Calculated properties

Si(100)-(2×1) with the dangling bond of every dimer atom saturated by one F, N atom (in C9H17HfN2; bonded to 2 C and Hf; one of 2 alike) of reacted HfCp(NMe2)3 (split into C9H17FHfN2 (with F from the slab, with no bond to the surface) and C2H6N (on Si)), coverage 0.85 × 10¹⁴ cm⁻²
functional: r2SCAN+rVV10
remark: other products may be lower
d(N–C): 1.45 angstrom
d(N–Hf): 2.04 angstrom
vertical position with respect to the top non-H surface atom prior to adsorption: 3.7 angstrom

pristine Pt(111), N atom (in C6H18N3Ti; bonded to 2 C and Ti) of the adsorbed product of the step Ti(NMe2)4 → Ti(NMe2)3* + NMe2*, coverage 0.94 × 10¹⁴ cm⁻²
functional: r2SCAN+rVV10
remark: the program warned about the relaxation's electronic state; the product may have lower forms
d(N–C): 1.45 angstrom
d(N–Ti): 1.91 angstrom
vertical position with respect to the top non-H surface atom prior to adsorption: 3.7 angstrom

hydroxylated m-ZrO2(-111) slab with 4.5 bridge-bonded OH per nm² of surface, N atom (bonded to 2 C and Si; accepting an H bond from O) of intact adsorbed SiH2(NEt2)2, coverage 0.75 × 10¹⁴ cm⁻²
functional: r2SCAN+rVV10
remark: a bond of the surface opens
d(N–C): 1.47 angstrom
d(N–Si): 1.76 angstrom
accepted H-bond length (H···acceptor, O donor): 1.90 angstrom
vertical position with respect to the top non-H surface atom prior to adsorption: 1.7 angstrom